Calculated properties

DD-PBE0 on HSE06 geometries predicts that the point defect Ag_Zr in monoclinic zirconium(IV) oxide (P21/c, no. 14) (charge 0, spin 1/2, about C1 symmetry, nucleus: Zr with 7 O at 2.08 to 2.18 Å, 2.08 Å from the atom with the most spin) (remark: a lower, rearranged state exists; the isotropic part is numerically unsure by about 3 MHz; the isotropic part lacks core polarization) has an a_iso(⁹¹Zr) of 12.8 MHz.